Computed values

Zr6VGa2 in P-62m by r2SCAN -> magnetization M 0.08 μB per atom
CaCdPH in P63mc by r2SCAN with spin–orbit coupling -> electronic band gap at the r2SCAN+SOC level 1.46 eV
MgPd3Al2 in P4/mmm by r2SCAN -> shortest Pd–Al bond length 2.58 angstrom, shortest Mg–Pd bond length 2.81 angstrom
Ti2Ni2AlBi in I-42d by r2SCAN -> me* (∥ ab) 0.76 mₑ, electron mass parallel to the c-axis 1.4 mₑ
Sr3RhTi2O9 in P-3m1 by r2SCAN -> shear modulus 105 GPa, Young's modulus (Y) 266 GPa, Poisson's ratio σ 0.27, ρ_calc 5.61 g/cm³, hydrostatic bulk modulus 189 GPa, universal anisotropy 0.00
CsKFe2S4 in C2 by r2SCAN+rVV10 -> magnetization M 0.00 μB per atom
Sc3CoSi3 in C2/m by r2SCAN -> max. atomic-sphere spin moment ms 0.70 μB
Sc2CoPd in P4/mmm by r2SCAN -> hyperbolic window width 0.00 eV, mean imaginary part of the interband dielectric function from 800 to 2500 nm 19